Computed values

crystal; space group; case; theory; remark; E_f [eV per atom]
TiHfGe2Si2; C2; -; PET-OMat-S (machine-learned potential); -; -0.43
HfSnS₄; P2/m, no. 10; -; DFT-LDA; doubtful: it includes the strain energy of another functional's geometry; -1.04
W₃HfSe₆Te₂; P-6m2, no. 187; -; DFT (PBEsol); doubtful: it includes the strain energy of another functional's geometry; -0.56
Ti₃C₂Si MAX phase; -; -; AM05; doubtful: it includes the strain energy of another functional's geometry; -0.92
Fe3Ge; Pm-3m; -; DFT-LDA; -; -0.13
Pb6S3Se2Te; P2/m; -; DFT (PBEsol); -; -0.49
ordered Hf₀.₆Ti₀.₄N; Immm, no. 71; -; PET-OMat-S (machine-learned potential); -; -1.78
Sr₂CrMoO₈; I-4m2, no. 119; -; DFT (PBE); doubtful; -2.51
ordered Hf₁.₅Ti₀.₅NbN₃; P-3m1, no. 164; -; DFT (PBEsol); -; -1.66
cubic BAs; -; -; revTPSS; -; -0.01
Y₆PtNi₁₂Au₄; Im-3m, no. 229; -; DFT (PBE); -; -0.49
ZrTiAs2; P3m1; P3m1 order with 32% unlike pairs; BLYP; -; -0.99
Sn₄PbGe₃; Pm, no. 6; -; MACE-MPA-0 (machine-learned potential); -; 0.10
YV₃O₆; R3, no. 146; -; r2SCAN+D3(BJ); -; -2.92
Ru₂Cu₃Al₅; P4/mmm, no. 123; -; DFT (PBE); -; -0.42
Ta₃SnO₆; P6₃/mcm, no. 193; -; DFT (PBEsol); -; -2.28
Li₂InN; Cmcm, no. 63; -; DFT-LDA; doubtful: it relaxed to a cell whose proportions differ from the given one's by over 8%; -0.46
ordered Ge₀.₅Si₀.₅O₂; C222₁, no. 20; -; r2SCAN meta-GGA; -; -2.37
IrPd₃; P-6m2, no. 187; -; SevenNet-l3i5 (machine-learned potential); -; 0.07
ordered In₀.₈Al₀.₂As; R3m, no. 160; -; DFT (PBEsol); doubtful: it includes the strain energy of another functional's geometry; -0.22
Ta₂CuAl; Pmmm, no. 47; -; DFT (PBEsol); -; -0.06
cubic perovskite BaGeO₃; -; starting from the C2/m structure; MACE-MPA-0 (machine-learned potential); -; -2.20
ordered KBa₁.₅Sr₁.₅; R3m, no. 160; -; SevenNet-0 (machine-learned potential); -; 0.08
NaCl-type SnAs; -; -; MACE-MPA-0 (machine-learned potential); -; -0.07